DFT results

We ran harmonic transition-state theory on RPBE//rev-vdW-DF2 on CHCCHC* dissociation to 2 CHC* on Ru(10-11) and found that its log10 of the rate constant of the forward reaction in s⁻¹ at 200 °C is 3.7, its log10 of the rate constant of the forward reaction in s⁻¹ at 300 °C is 5.4, its log10 of the rate constant of the forward reaction in s⁻¹ at 400 °C is 6.7 and its log10 of the reverse reaction rate per site in s⁻¹ at unit coverages and 300 °C is 2.2.